DFT results

Calculations on the reaction [C2H5O]* + MoF6 → F* + [C2H5O]MoF5* at a full inhibitor layer of ethanol (bound by EtOH → C2H5O* + ½ H2; 6.7 per nm²), less one molecule per cell, on bare W(110) surface (supercell area 1.48 nm², p_gas = 10 Pa) with transition-state theory on optB88-vdW//r²SCAN+rVV10 (remark: not checked against measurements; each molecule is taken to wait as the bound ion; from a constrained structure, not a true saddle; other bonds change too; the reference layer relaxed to a lower form; the top is only an upper limit; the top may be a constrained point on the way into the layer; with estimated vibrations) yield a log10 of the back-reaction rate constant in s⁻¹ at 400 °C of -0.1 and a log10 of the fraction of impinging molecules that react at 400 °C of 0.0. With transition-state theory on r²SCAN+rVV10, we obtain for the reaction MoCl5 → MoCl4* + Cl* at a full inhibitor layer of 1,3-diisopropylimidazol-2-ylidene (bound by IiPr → C9H15N2* + ½ H2; 1.7 per nm²), less one molecule per cell, on bare TiN(100) slab (supercell area 1.78 nm², p_gas = 10 Pa) (remark: not checked against measurements; its electronic state is in doubt; the product can fall back, so it assumes a further step that takes 1 s; with estimated vibrations) a log10(r_net / s⁻¹) per site at 250 °C, competing reactions neglected of 0.8, a log10(r_net / s⁻¹) per site at 400 °C, competing reactions neglected of 0.7 and a log10(r_net / s⁻¹) per site at 550 °C, competing reactions neglected of 0.7. Calculations on the reaction O-H* + HfCl4 → O-HfCl3* + HCl at a full inhibitor layer of (tert-butyl)(dimethylamino)dimethylsilane (bound by SiMe2(tBu)(NMe2) + H* → SiC6H15* + C2H7N; 2.1 per nm²), less one molecule per cell, on amorphous SiO2 with 4.1 OH per nm² (1.45 nm² cell, gas at 10 Pa) with transition-state theory on r²SCAN+rVV10 (remark: not checked against measurements; one patch of a glass that a learned potential made; the slab has a lower form; with estimated vibrations) yield a log10(r_net / s⁻¹) per site at 150 °C, competing reactions neglected of 4.2, a log10(r_net / s⁻¹) per site at 250 °C, competing reactions neglected of 4.1 and a log10(r_net / s⁻¹) per site at 350 °C, competing reactions neglected of 3.8. With rev-vdW-DF2//r²SCAN+rVV10, we obtain for the reaction Ru(tmm)(CO)3 → Ru(tmm)(CO)2* + CO* (Ru(tmm)(CO)3 = tricarbonyl(trimethylenemethane)ruthenium) at a full inhibitor layer of butanethiol (bound by BuSH → C4H9S* + H*; 2.5 per nm²), less one molecule per cell, on bare TiC(100) slab (surface cell area 1.21 nm²) (remark: not checked against measurements) a TS energy relative to separated reactants of -0.47 eV, an activation energy E_a referenced to the adsorbed state of 0.92 eV, a TS energy on the inhibited surface relative to that on the uninhibited surface, each at its best site of 0.00 eV and an E(adsorbed products) − E(separated reactants) of -0.45 eV. With r²SCAN+rVV10, we obtain for MoO2Cl2 adsorbed on hexagonal La2O3(0001) surface with a hydroxyl density of 10.0 OH/nm² (surface cell area 1.20 nm²) (remark: includes a surface proton's move; the slab has a lower form; the surface has many forms, and lower ones may exist) a d_min(Mo_molecule–O_surface) of 1.86 Å, a d_min(O_molecule–La_surface) of 2.70 Å, a d_min(Cl_molecule–La_surface) of 3.11 Å, a percentage elongation of the most stretched Mo-Cl bond of the adsorbate of 19 % and a net Bader charge of the adsorbed molecule of -0.50 e. Calculations on the reaction [C2H5O]* + Hf(MeCp)2Me(OMe) → Me* + [C2H5O]Hf(MeCp)2(OMe) (Hf(MeCp)2Me(OMe) = methoxo(methyl)bis(methylcyclopentadienyl)hafnium) at a full inhibitor layer of ethanol (bound by EtOH + OH* → C2H5O* + H2O; 5.9 per nm²) on amorphous HfO2 with 6.7×10¹⁴ OH/cm² (surface cell area 1.19 nm²) with ωB97M-V//r²SCAN+rVV10 (remark: not checked against measurements; a higher saddle may lie on the way; one patch of a glass that a learned potential made) yield a TS energy relative to separated reactants of 2.50 eV and an activation energy E_a referenced to the adsorbed state of 3.52 eV. Calculations on the reaction [C6H6N]* + WOCl4 → Cl* + [C6H6N]WOCl3 at a full inhibitor layer of aniline (bound by aniline + OH* → C6H6N* + H2O; 4.5 per nm²), less one molecule per cell, on amorphous Al2O3 with 7.2×10¹⁴ OH/cm² (surface cell area 1.11 nm²) with rev-vdW-DF2//r²SCAN+rVV10 (remark: not checked against measurements; one patch of a glass that a learned potential made; the slab has a lower form) yield an overall energy change of reaction from isolated reactants to isolated products of -0.41 eV. With transition-state theory on optB88-vdW//r²SCAN+rVV10, we obtain for the reaction [C4H9S]* + Si(NCO)4 → NCO* + [C4H9S]Si(NCO)3 at a full inhibitor layer of butanethiol (bound by BuSH → C4H9S* + ½ H2; 6.1 per nm²), less one molecule per cell, on bare Cu(111) surface (supercell area 1.48 nm², p_gas = 10 Pa) (remark: not checked against measurements; with estimated vibrations) an Arrhenius activation energy referenced to the adsorbed state at 250 °C of 2.09 eV, a decadic logarithm of the rate coefficient in s⁻¹ for reaction out of the adsorbed state at 250 °C of -8.4, a log10 of the back-reaction rate constant in s⁻¹ at 250 °C of 0.1, an Arrhenius activation energy for desorption of the gaseous product at 250 °C of 1.13 eV, a log10(k_des/s⁻¹) of the gaseous product at 250 °C of 9.1 and a log10 of the fraction of impinging molecules that react at 250 °C of -18.1. Calculations on tetrakis(dimethylamido)hafnium adsorbed on a full inhibitor layer of octylphosphonic acid (bound by OctPO3H2 + NH2* → PC8H18O3* + NH3; 4.3 per nm²), less one molecule per cell, on a-Si3N4 with an areal density of 4.3 per nm² for NH2 and 4.3 per nm² for NH (surface cell area 1.16 nm²) with HSE06-D3(BJ)//r²SCAN+rVV10 (remark: not checked against measurements; one patch of a glass that a learned potential made; the reference layer relaxed to a lower form; the slab has a lower form) yield a ΔE_ads for the molecularly adsorbed state (negative = stable) of -0.67 eV. Calculations on the initial uptake of GeCl4 with no inhibitor on H-terminated Si(110) (one H per top-layer Si atom) vs. amorphous SiO2 with 4.1 OH/nm² (precursor partial pressure 10 Pa) with transition-state theory on optB88-vdW//r²SCAN+rVV10 (no better than guessing on published processes) (remark: r2SCAN+rVV10 missed its lab check on sticking probabilities; first steps on ideal surfaces, not a film's selectivity; one patch of a glass that a learned potential made; the limits are for a further step that takes 1 s or no time; the reference surface relaxed to a lower form; the slab has a lower form; this approach missed its lab check on selectivity; uptake on SiO2 may be too high) yield a log10(r_H:Si(110) / r_SiO2), lower limit, at 400 °C of -10.5, a log10(r_H:Si(110) / r_SiO2), lower limit, at 500 °C of -9.1, a log10(r_H:Si(110) / r_SiO2), lower limit, at 600 °C of -7.9, an upper estimate of the decadic logarithm of the uptake-rate ratio of H-terminated Si(110) to SiO2 at 400 °C of -6.3, an upper estimate of the decadic logarithm of the uptake-rate ratio of H-terminated Si(110) to SiO2 at 500 °C of -5.4 and an upper estimate of the decadic logarithm of the uptake-rate ratio of H-terminated Si(110) to SiO2 at 600 °C of -4.7. With transition-state theory on rev-vdW-DF2//r²SCAN+rVV10, we obtain for the reaction SiMe3(NMe2) → C5H14NSi* + H* (by C-H scission, on the surface's metal atoms; SiMe3(NMe2) = (dimethylamino)trimethylsilane) on distorted cubic TaN(100), bare (supercell area 1.54 nm², p_gas = 10 Pa) (remark: this method missed its lab check on sticking probabilities; a structure isn't fully relaxed; its electronic state is in doubt; the ideal slab's distortion is peculiar to this cell) a log10(r_net / s⁻¹) per site at 150 °C, competing reactions neglected of 1.8, a log10(r_net / s⁻¹) per site at 250 °C, competing reactions neglected of 0.8, a log10(r_net / s⁻¹) per site at 350 °C, competing reactions neglected of 0.2 and a log10(r_net / s⁻¹) per site at 450 °C, competing reactions neglected of -0.3. Calculations on the reaction Hf(NO3)4 → Hf(NO3)3* + NO3* on native oxide of Co metal (wurtzite CoO(0001) model, 5.7 bridging OH groups per nm²) (supercell area 1.40 nm², p_gas = 10 Pa) with transition-state theory on HSE06-D3(BJ)//r²SCAN+rVV10 (remark: r2SCAN+rVV10 missed its lab check on sticking probabilities; a lower path may exist; includes a rearrangement of the surface; the adsorbed molecule has a nearly broken bond; the product can fall back, so it assumes a further step that takes 1 s) yield a log10(r_net / s⁻¹) per site at 150 °C, competing reactions neglected of 0.3, a log10(r_net / s⁻¹) per site at 250 °C, competing reactions neglected of 2.4, a log10(r_net / s⁻¹) per site at 350 °C, competing reactions neglected of 3.1 and a log10(r_net / s⁻¹) per site at 450 °C, competing reactions neglected of 2.8. With transition-state theory on optB88-vdW//r²SCAN+rVV10, we obtain for the reaction [C4H9O3P]H* + MoO2Cl2 → [C4H9O3P]MoOCl2(OH)* at a full inhibitor layer of butylphosphonic acid (bound by BuPO3H2 → PC4H10O3* + ½ H2; 5.4 per nm²) on bare Co(0001) surface (supercell area 1.47 nm², p_gas = 10 Pa) (remark: not checked against measurements; a higher saddle may lie on the way; an unconfirmed saddle; with estimated vibrations) a decadic logarithm of the rate coefficient in s⁻¹ for reaction out of the adsorbed state at 400 °C of -6.2. With transition-state theory on r²SCAN+rVV10, we obtain for the reaction [C4H9S]* + MoO2Cl2 → Cl* + [C4H9S]MoO2Cl at a full inhibitor layer of butanethiol (bound by BuSH → C4H9S* + ½ H2; 5.7 per nm²) on bare Ir(111) surface (supercell area 1.59 nm², p_gas = 10 Pa) (remark: not checked against measurements; from a constrained structure, not a true saddle; the top may be a constrained point on the way into the layer; with estimated vibrations) a log10(r_net / s⁻¹) per site at 250 °C, competing reactions neglected of -16.2, a log10(r_net / s⁻¹) per site at 400 °C, competing reactions neglected of -12.7 and a log10(r_net / s⁻¹) per site at 550 °C, competing reactions neglected of -10.4. Calculations on the reaction HfCp(NMe2)3 → Hf(C5H5)(NMe2)2* + NMe2* (HfCp(NMe2)3 = (cyclopentadienyl)tris(dimethylamido)hafnium) at a full inhibitor layer of benzenethiol (bound by PhSH → C6H5S* + ½ H2; 1.9 per nm²) on bare Ru(0001) (1.57 nm² cell, gas at 10 Pa) with transition-state theory on optB88-vdW//r²SCAN+rVV10 (remark: not checked against measurements; the inhibitors move aside, over an unknown barrier; with estimated vibrations) yield a decadic logarithm of the rate coefficient in s⁻¹ for reaction out of the adsorbed state at 250 °C of -11.3. Calculations on the reaction Si-H* + Hf(NEtMe)4 → Si-Hf(NEtMe)3* + HNEtMe (Hf(NEtMe)4 = tetrakis(ethylmethylamido)hafnium) on Si(110), with one H on each top Si atom (1.25 nm² cell, gas at 10 Pa) with transition-state theory on optB88-vdW//r²SCAN+rVV10 (remark: r2SCAN+rVV10 missed its lab check on sticking probabilities; a higher saddle may lie on the way; crowded by its periodic images) yield an Arrhenius activation energy referenced to the adsorbed state at 250 °C of 0.78 eV and a decadic logarithm of the rate coefficient in s⁻¹ for reaction out of the adsorbed state at 250 °C of 4.8. With optB88-vdW//r²SCAN+rVV10, we obtain for the reaction CH3O3S* + H2 → MeSO3H + H* at a full inhibitor layer of methanesulfonic acid (bound by MeSO3H → CH3SO3* + ½ H2; 5.9 per nm²) on bare Mo(110) surface (surface cell area 1.54 nm²) (remark: r2SCAN+rVV10 missed its lab check on layers' densities and losses) an E(adsorbed products) − E(separated reactants) of 0.26 eV, an overall energy change of reaction from isolated reactants to isolated products of 1.60 eV and a by-product desorption energy of 1.34 eV. With transition-state theory on rev-vdW-DF2//r²SCAN+rVV10, we obtain for the reaction C5H13O3Si* + H2O → C5H14O3Si + OH* at a full inhibitor layer of trimethoxy(propyl)silane (bound by Si(nPr)(OMe)3 + H* → SiC5H13O2* + CH4O; 2.0 per nm²) on W native oxide, modeled as a-WO3 with 4.1 OH/nm² (supercell area 1.46 nm², p_gas = 10 Pa) (remark: r2SCAN+rVV10 missed its lab check on layers' densities and losses; a higher saddle may lie on the way; one patch of a glass that a learned potential made; with estimated vibrations) a log10(r_net / s⁻¹) per site at 150 °C, competing reactions neglected of -12.8, a log10(r_net / s⁻¹) per site at 250 °C, competing reactions neglected of -10.3, a log10(r_net / s⁻¹) per site at 350 °C, competing reactions neglected of -8.6 and a log10(r_net / s⁻¹) per site at 450 °C, competing reactions neglected of -7.3. With RPBE//r²SCAN+rVV10, we obtain for H2O adsorbed on a full inhibitor layer of acetylacetone (enol) (bound by Hacac → C5H7O2* + ½ H2; 2.4 per nm²) on bare Pt(111) surface (surface cell area 1.67 nm²) (remark: r2SCAN+rVV10 missed its lab check on layers' densities and losses) a ΔE_ads for the molecularly adsorbed state (negative = stable) of 0.16 eV. Calculations on the reaction Ru(EtCp)2 → C14H17Ru* + H* (by C-H scission; Ru(EtCp)2 = bis(ethylcyclopentadienyl)ruthenium) at a full inhibitor layer of butanethiol (bound by BuSH → C4H9S* + ½ H2; 7.0 per nm²), less one molecule per cell, on bare Rh(111) surface (surface cell area 0.99 nm²) with rev-vdW-DF2//r²SCAN+rVV10 (remark: not checked against measurements; its electronic state is in doubt; r2SCAN+rVV10's magnetism here may be an artefact; the reference layer relaxed to a lower form) yield an E(adsorbed products) − E(separated reactants) of 3.00 eV. Calculations on the reaction RuCpEt(CO)2 → Ru(C5H5)(CO)2* + Et* (RuCpEt(CO)2 = dicarbonyl(cyclopentadienyl)(ethyl)ruthenium) on disordered RuO2 layer on Ru(0001), with 3.8 OH per nm² (a model of ruthenium's native oxide) (1.57 nm² cell, gas at 10 Pa) with transition-state theory on r²SCAN+rVV10 (remark: this method missed its lab check on sticking probabilities; one patch of a glass that a learned potential made; the product can fall back, so it assumes a further step that takes 1 s; with estimated vibrations) yield a log10(r_net / s⁻¹) per site at 150 °C, competing reactions neglected of -9.0, a log10(r_net / s⁻¹) per site at 250 °C, competing reactions neglected of -10.1, a log10(r_net / s⁻¹) per site at 350 °C, competing reactions neglected of -10.8 and a log10(r_net / s⁻¹) per site at 450 °C, competing reactions neglected of -11.3. With optB88-vdW//r²SCAN+rVV10, we obtain for H2 adsorbed on hydroxylated monoclinic ZrO2(-111), with 4.5 bridging OH per nm², carrying the product of Mo(C6H6)2 → Mo(C6H6)* + C6H6 (surface cell area 1.33 nm²) (remark: not checked against measurements; the precursor's own reaction is doubtful) a ΔE_ads for the molecularly adsorbed state (negative = stable) of -0.13 eV. Calculations on the reaction [C2H5O]* + MoO2Cl2 → Cl* + [C2H5O]MoO2Cl at a full inhibitor layer of ethanol (bound by EtOH → C2H5O* + H*; 5.1 per nm²) on bare TiSi2(001) in the C54 phase (supercell area 1.57 nm², p_gas = 10 Pa) with transition-state theory on optB88-vdW//r²SCAN+rVV10 (remark: not checked against measurements; from a constrained structure, not a true saddle; other bonds change too; the slab has a lower form; the top may be a constrained point on the way into the layer; with estimated vibrations) yield a log10(r_net / s⁻¹) per site at 250 °C, competing reactions neglected of -2.0, a log10(r_net / s⁻¹) per site at 400 °C, competing reactions neglected of -2.1 and a log10(r_net / s⁻¹) per site at 550 °C, competing reactions neglected of -2.1. Calculations on tetrakis(ethylmethylamido)hafnium adsorbed on bare NiAl(110) slab (surface cell area 0.92 nm²) with optB88-vdW//r²SCAN+rVV10 (remark: not checked against measurements; crowded by its periodic images) yield a ΔE_ads for the molecularly adsorbed state (negative = stable) of -2.27 eV.